Simulation summary

C26H16 (P-1), at 0.5 GPa / rVV10 / frequency of the lowest Γ-point optical mode (negative values denote imaginary frequencies) 51.60 1/cm
Co1 Fe12 Pt3 (P4/mmm, No. 123) / EAM (force field) (remark: doubtful: it relaxed to a cell whose proportions differ from the given one's by over 8%) / bulk elastic modulus 225 GPa
F3 Lu1 (P6₃/m, No. 176) / WC / calculated band gap E_g 7.84 eV
SrPtO3 (Imma) / r2SCAN / formation energy per atom -1.67 eV atom⁻¹